Simulation summary

AgPuCl6 [R-3]
functional: r²SCAN+U
theoretical energy gap: 0.57 eV

Nd2(C3H2O6)3·6H2O [R32]
functional: hybrid DFT (HSE06)
remark: 4f levels left out
theoretical energy gap: 5.84 eV

CuZnMnSnSe4 [I-4]
functional: r²SCAN+rVV10
electron effective mass: 1.20 m_0

Mn4SnS8 [R-3m]
functional: DFT (r2SCAN)
worst-axis resistivity scaling figure of merit ρ_0 × λ: 36.3 ×10⁻¹⁶ Ω m²
charge-current spin polarization P_j: 83 %

CrCl2 [P21/c]
functional: hybrid DFT (HSE06)
theoretical E_g^dir: 3.63 eV

LiAgNpO5 [C2/c]
functional: DFT (r2SCAN)
net magnetic moment μ: 0.00 Bohr magnetons per atom

C20H22F4O6S2 [C2]
functional: r²SCAN+rVV10
elastic modulus c11: 28.3 GPa
elastic modulus c12: 10.1 GPa
elastic modulus c13: 10.8 GPa
elastic modulus c22: 18.2 GPa
elastic modulus c23: 10.8 GPa
elastic modulus c33: 21.2 GPa

BaScSe2 [R-3m]
functional: r²SCAN+rVV10
electronic DOS at the Fermi energy: 0.50 per eV per atom